DFT results

Task: estimate the r²SCAN result for Sc2Ag4In3 (P-3m1).
Answer: nearest neighbours (Ag–In) 2.86 Å and nearest neighbours (Sc–Ag) 2.86 Å

Q: What does r2SCAN+U give for LuNpO4 (P4/mmm)?
A: The nearest neighbours (Np–O) is 2.26 Å and the nearest neighbours (Lu–O) is 2.31 Å.

Task: estimate the r2SCAN+rVV10 result for PdTeS (P3m1).
Answer: nearest neighbours (Pd–S) 2.50 Å and nearest neighbours (Pd–Te) 2.64 Å

Q: What does r2SCAN+rVV10 give for CuGe2Te4 (P-42m)?
A: The nearest neighbours (Cu–Te) is 2.54 Å and the nearest neighbours (Ge–Te) is 2.69 Å.